Calculated properties

compound	space group	case	functional	remark	result
Zn2SnSiN4	Pmn21	-	hybrid DFT (HSE06)	-	theoretical direct gap Eg^dir 2.59 eV; theoretical energy gap including spin-orbit interaction 2.59 eV; calculated density 5.90 g cm⁻³; decomposition energy ΔEd (compound minus competing phases) 34 meV per atom
Ba2PO4I	#61	-	hybrid DFT (HSE06)	-	theoretical electronic band gap 5.5 eV
Mo6Ta3RbSi18N36	#38	-	DFT (r2SCAN)	-	cell volume per atom 13 Å³ per atom
Bi2Hf	#58	(110) facet	r2SCAN+rVV10	-	work function φ 4.5 eV
Re2P	#62	-	DFT (r2SCAN)	-	net magnetic moment μ 0.0 Bohr magnetons per atom
GaCu3	#59	(001) facet, slab: large	RPBE	relaxed again to a volume 8% larger than its try's	H adsorption energy (RPBE) -0.05 eV; E_ads of CH3 (RPBE) 1.11 eV; difference in adsorption energy (H minus CH3) calculated with the RPBE functional -1.16 eV
FeCoSb	I4/m	-	DFT (r2SCAN)	-	cell volume per atom 18 Å³ per atom
In2Ta2C	#194	-	DFT (r2SCAN)	-	theoretical electronic band gap 0.0 eV
Fe2Mn4Nb3HfSi2	#8	-	DFT (r2SCAN)	-	largest atomic magnetic moment 2.28 μ_B; saturation magnetization 0.01 T; abs(P(EF)) 2 %; ferromagnetic stabilization energy relative to the lowest competing magnetic order -28 meV per magnetic atom
Li5AlO4	Pmmn	-	G0W0 from r2SCAN	-	theoretical direct–fundamental quasiparticle gap difference (G₀W₀, electron–hole interaction neglected) 0.06 eV
TlGa9(OH)10F20	P-1	(21-2) surface	DFT (r2SCAN)	-	γ_surf 0.7 J/m2
K2Mo3Te4	Pm-3m	-	DFT (r2SCAN)	-	net magnetic moment μ 0.0 Bohr magnetons per atom
Ti20Li9N30	#12	(010) facet	the study of adsorption in HSE06 (starting from r2SCAN's structures)	-	adsorption energy E_ads of Cl at the HSE06 level -2.94 eV
Mg2VS3	P-3m1	neutral V vacancy, V-rich	r2SCAN+rVV10	-	defect formation enthalpy ΔHf 1.2 eV
GaCoFe2Ti2	#164	-	DFT (r2SCAN)	-	ΔEf -0.3 eV/atom
Na3C26(BH4)2	#1	-	r2SCAN+rVV10	-	cell volume per atom 10 Å³ per atom